Calculated properties

baddeleyite-type hafnium dioxide, point defect Rh_i, charge 0, spin 1/2, about C1 symmetry, nucleus: Hf with 7 O at 2.04 to 2.35 Å, 2.9 Å from the atom with the most spin by HSE06 (remark: hardly checked against measurements for such a metal; this charge is never the stable one; the isotropic part lacks core polarization) => principal ¹⁷⁷Hf hyperfine value (smallest in size) -4.01 MHz, principal ¹⁷⁷Hf hyperfine value (middle in size) -4.32 MHz, principal ¹⁷⁷Hf hyperfine value (largest in size) -4.89 MHz